Task: estimate the r2SCAN+U result for Ba5Co5O14 (C2).
Answer: nearest neighbours (Co–O) 1.74 Å and nearest neighbours (Ba–O) 2.63 Å

Task: estimate the r2SCAN+rVV10 result for LiInP₂Se₆ (C2).
Answer: nearest neighbours (P–Se) 2.19 Å, nearest neighbours (Li–Se) 2.76 Å and nearest neighbours (In–Se) 2.77 Å